compound; space group; case; method; Seebeck coefficient at 900 K and a carrier concentration of 1e+18 cm⁻³ [μV/K]; Seebeck coefficient at 900 K and a carrier concentration of 1e+19 cm⁻³ [μV/K]; Seebeck coefficient at 900 K and a carrier concentration of 1e+20 cm⁻³ [μV/K]; Seebeck coefficient at 900 K and a carrier concentration of 1e+21 cm⁻³ [μV/K]
C₆H₄Ag₂N₄; P2₁/c, no. 14; electrons; HSE06 + spin-orbit coupling; -685; -487; -289; -99